compound & symmetry & system & theory & result \\
\hline
InAlS3 & P63/mmc & - & DFT (PBEsol) & lattice constant a 3.937 Å; lattice constant c 15.21 Å \\
Pt$_{2}$GeSi & - & film, in (100) orientation,, around 7 Å in thickness, indices relative to the ordered structure's axes, outermost Ge exchanged for Pd & DFT (PBEsol) & computed band gap 0.0 eV \\